Calculated properties

When polar orthorhombic (Pca21) Hf₀.₅Zr₀.₅O₂ with Mg on 6.25% of the cation sites and Nb on 12.5% of the cation sites (stress-free, one quasi-random Hf13Zr13Nb4Mg2O64 cell) is calculated with r2SCAN+rVV10, the effective coordination number of Mg is 6.2, the mean bond length of Mg is 2.146 Å, the effective coordination number of O is 3.3 and the mean bond length of O is 2.117 Å.